Calculated properties

We ran hybrid DFT (HSE06) on the point defect Mn_{Co} (site 2 of 3) in Ti3IrCo2 (space group P-3m1) (1 in every 12 substituted) and found that its near-Fermi-level density of states (DOS, window half-width ≈ 0.4 eV) is 0.362 states/eV per atom, its spin polarization P close to the Fermi level is 58.33 %, its total spin magnetic moment of the cell is 14.07 μB and its maximum local spin moment is 1.814 μB.
We ran HSE12s on the point defect Ge_{Si} (next to 6 Hf, 2 Pd and 1 Si) in Hf3Pd4Si4 (space group Immm) (25% Ge doping) and found that its near-Fermi-level density of states (DOS, window half-width ≈ 0.4 eV) is 0.237 states/eV per atom.
When a neutral Mo-on-Nb antisite (site 2 of 3) in Nb3W3Mo (space group Cm) (28-atom cell) is calculated with DFT-PBEsol, the near-Fermi-level density of states (DOS, window half-width ≈ 0.4 eV) is 0.570 states/eV per atom.
When TiIr2Cu (space group P4/mmm) is calculated with r2SCAN+SOC, the near-Fermi-level density of states (DOS, window half-width ≈ 0.4 eV) is 0.694 states/eV per atom.
When the point defect Fe_{i}^{×} in FeAl5 (space group P21/m) (36-atom supercell) is calculated with AM05, the near-Fermi-level density of states (DOS, window half-width ≈ 0.4 eV) is 0.433 states/eV per atom.
When the point defect Vac_{Mg}^{×} (14-fold site) in Mg6Ag5Sn (space group C2/m) (24-atom supercell) is calculated with DFT (LDA), the near-Fermi-level density of states (DOS, window half-width ≈ 0.4 eV) is 0.302 states/eV per atom.
We ran DFT-PBEsol on Ta2W3Mo2 (space group C2/m) and found that its near-Fermi-level density of states (DOS, window half-width ≈ 0.4 eV) is 0.538 states/eV per atom.
When Pt3In7 (space group Im-3m) is calculated with HSEsol, the near-Fermi-level density of states (DOS, window half-width ≈ 0.4 eV) is 0.206 states/eV per atom.
We ran r2SCAN+rVV10 on Co2Pt (space group Pnma) and found that its near-Fermi-level density of states (DOS, window half-width ≈ 0.4 eV) is 0.815 states/eV per atom, its spin polarization P close to the Fermi level is -70.76 % and its maximum local spin moment is 2.117 μB.
When IrRh2In3 (space group Cmmm) is calculated with DFT (r2SCAN), the near-Fermi-level density of states (DOS, window half-width ≈ 0.4 eV) is 0.337 states/eV per atom.
When the point defect Cu_{Au} (site 2 of 2) in gold (Au) (space group C2/m) (1 in every 27 substituted) is calculated with DFT-PBEsol (remark: doubtful), the near-Fermi-level density of states (DOS, window half-width ≈ 0.4 eV) is 0.251 states/eV per atom.
We ran DFT (r2SCAN) on N substituting for C in Nb4AuSiC2 (space group P-6m2) (1 in 8) and found that its near-Fermi-level density of states (DOS, window half-width ≈ 0.4 eV) is 0.460 states/eV per atom.
When the point defect Cu_{Co}^{×} in Y5Co2Cu (space group Fmmm) (32-atom supercell) is calculated with DFT (r2SCAN), the near-Fermi-level density of states (DOS, window half-width ≈ 0.4 eV) is 1.021 states/eV per atom.
We ran DFT-PBEsol on Fe6IrAl (space group C2/m) and found that its near-Fermi-level density of states (DOS, window half-width ≈ 0.4 eV) is 0.860 states/eV per atom, its spin polarization P close to the Fermi level is -13.94 % and its maximum local spin moment is 2.455 μB.
We ran DFT (r2SCAN) on the point defect P_{Ge} (site 3 of 10) in Ge10Si5C (space group Pm) (1 in every 20 substituted) and found that its near-Fermi-level density of states (DOS, window half-width ≈ 0.4 eV) is 0.113 states/eV per atom.
When neutral vanadium on the molybdenum site in VMoMn4 (space group F-43m) (24-atom supercell) is calculated with hybrid DFT (HSE06), the near-Fermi-level density of states (DOS, window half-width ≈ 0.4 eV) is 0.770 states/eV per atom.
We ran SCAN on the point defect Vac_{Al}^{×} in RuRhAlSi (space group F-43m) (32-atom supercell) and found that its near-Fermi-level density of states (DOS, window half-width ≈ 0.4 eV) is 0.140 states/eV per atom.
When a neutral Ag vacancy in Sc4Pd2AgGa (space group R-3m) (32-atom cell) is calculated with DFT-PBEsol, the near-Fermi-level density of states (DOS, window half-width ≈ 0.4 eV) is 0.780 states/eV per atom.
When PtPd3Ga4 (space group R3) is calculated with WC, the near-Fermi-level density of states (DOS, window half-width ≈ 0.4 eV) is 0.264 states/eV per atom.
We ran DFT-PBEsol on the point defect Zr_{Ta} in B1 tantalum monocarbide (1 in every 27 substituted) and found that its near-Fermi-level density of states (DOS, window half-width ≈ 0.4 eV) is 0.306 states/eV per atom.
When a neutral C interstitial in Ti4ZnN2 (space group Cmcm) (42-atom cell) is calculated with hybrid DFT (HSE06), the near-Fermi-level density of states (DOS, window half-width ≈ 0.4 eV) is 0.309 states/eV per atom.
We ran DFT-PBEsol on the point defect Vac_{O}^{×} in YCu7O12 (space group Im-3) (40-atom supercell) and found that its near-Fermi-level density of states (DOS, window half-width ≈ 0.4 eV) is 0.457 states/eV per atom.
We ran DFT-PBEsol on a neutral Ga-on-Y antisite (next to 3 Ga and 4 Pt) in Y4PtGa3 (space group P1) (32-atom cell) and found that its near-Fermi-level density of states (DOS, window half-width ≈ 0.4 eV) is 0.770 states/eV per atom.
When Ag5InSn (space group P4/mmm) is calculated with r2SCAN+SOC, the near-Fermi-level density of states (DOS, window half-width ≈ 0.4 eV) is 0.363 states/eV per atom.
We ran hybrid DFT (HSE06) on Nb3CN2 (space group P-6m2) and found that its near-Fermi-level density of states (DOS, window half-width ≈ 0.4 eV) is 0.320 states/eV per atom.
We ran MVS on the point defect Vac_{As}^{×} in Mg2Pd3As2 (space group C2/m) (28-atom supercell) and found that its near-Fermi-level density of states (DOS, window half-width ≈ 0.4 eV) is 0.365 states/eV per atom.
We ran r2SCAN+SOC on the point defect Mg_{Hf} in hafnium diboride (HfB2) (space group P-3m1) (1 in every 18 substituted) and found that its near-Fermi-level density of states (DOS, window half-width ≈ 0.4 eV) is 0.071 states/eV per atom.
We ran DFT (LDA) on the point defect Vac_{Ta}^{×} in Ta2PdSe6 (space group C2/m) (27-atom supercell) and found that its near-Fermi-level density of states (DOS, window half-width ≈ 0.4 eV) is 0.277 states/eV per atom.
When Zr3Ru4Ga (space group R-3m) is calculated with hybrid DFT (HSE06), the near-Fermi-level density of states (DOS, window half-width ≈ 0.4 eV) is 0.322 states/eV per atom.
When the point defect Pb_{In} in Sr5InGe2 (space group Fmmm) (1 in every 4 substituted) is calculated with hybrid DFT (HSE06), the near-Fermi-level density of states (DOS, window half-width ≈ 0.4 eV) is 0.553 states/eV per atom.
We ran DFT-PBEsol on Au5Ag6Sn (space group Immm) and found that its near-Fermi-level density of states (DOS, window half-width ≈ 0.4 eV) is 0.286 states/eV per atom.
When Sn substituting for Al (site 1 of 3) in Co4CuAl5 (space group P4/mmm) (4% Sn) is calculated with DFT-PBEsol, the near-Fermi-level density of states (DOS, window half-width ≈ 0.4 eV) is 0.481 states/eV per atom.